First-principles data

NiPtBi2 (space group P-3m1) | PBEsol (remark: without LO-TO splitting) | maximum zone-center phonon frequency (no LO-TO splitting) 212 cm⁻¹
RbIrSe2 (space group R-3m), on the lattice of KIrSe2 | PBEsol (remark: without LO-TO splitting) | maximum zone-center phonon frequency (no LO-TO splitting) 226 cm⁻¹
In$_3$Ga$_5$P$_8$ (space group P3m1, trigonal) | PBEsol (remark: without LO-TO splitting) | maximum zone-center phonon frequency (no LO-TO splitting) 378 cm⁻¹
PtPdAg4 (space group Pmmm) | EAM (force field) (remark: without LO-TO splitting) | maximum zone-center phonon frequency (no LO-TO splitting) 194 cm⁻¹
Al2Tl2SSe3 (space group P3m1) | PBEsol (remark: without LO-TO splitting) | maximum zone-center phonon frequency (no LO-TO splitting) 383 cm⁻¹
Pd$_2$Cu$_2$InSn (space group I4mm, tetragonal), +1.6% (110) biaxial strain | r2SCAN (remark: without LO-TO splitting) | maximum zone-center phonon frequency (no LO-TO splitting) 199 cm⁻¹
K$_2$InBiCl$_6$ (space group R3, rhombohedral), strained +3.38% in shear between [11-20] and [0001] | r2SCAN (remark: without LO-TO splitting) | maximum zone-center phonon frequency (no LO-TO splitting) 242 cm⁻¹
InGaAlN$_3$ (space group Pmm2, orthorhombic) | PET-OMat-S (machine-learned potential) (remark: without LO-TO splitting) | maximum zone-center phonon frequency (no LO-TO splitting) 707 cm⁻¹
Ti$_2$Sn (space group P6$_3$/mmc, hexagonal), +3% (0001) biaxial strain | PET-OMat-S (machine-learned potential) (remark: without LO-TO splitting) | maximum zone-center phonon frequency (no LO-TO splitting) 277 cm⁻¹
VAu$_2$ (space group Immm, orthorhombic) | PET-OMat-S (machine-learned potential) (remark: not the ground state; doubtful: it relaxed to a cell whose proportions differ from the given one's by over 8%; without LO-TO splitting) | maximum zone-center phonon frequency (no LO-TO splitting) 189 cm⁻¹
Ta2Nb2CN (space group P3m1) | PBEsol (remark: without LO-TO splitting) | maximum zone-center phonon frequency (no LO-TO splitting) 653 cm⁻¹
Sn3Ge2Si (space group I-4m2) | r2SCAN (remark: without LO-TO splitting) | maximum zone-center phonon frequency (no LO-TO splitting) 339 cm⁻¹